HfO₂/SiO₂ gate stack on Si₀.₇₅Ge₀.₂₅(001) biaxially strained to Si, Si atom (bonded to 3 O at 1.59 to 1.90 Å and 1 Si at 2.35 Å; bonded to the added O; at the Si0.75Ge0.25/SiO2 interface at the channel's upper face) at a Si dangling bond (backed by one Ge, one O and one Si) with added O (charge +1; 0.2 Å into the Si0.75Ge0.25 from the Si0.75Ge0.25/SiO2 interface at the channel's upper face) in a stack by r2SCAN ΔSCF on HSE06 geometries (remark: atoms' shifts narrowly missed their lab check; one small model of the interface; the alloy is an ordered stand-in; the defect has rebonded away from its first site; the frozen core made Si's shifts 12% too large in test molecules) → Si 2p core-level shift relative to the mean binding energy inside defect-free Si₀.₇₅Ge₀.₂₅ 3.00 eV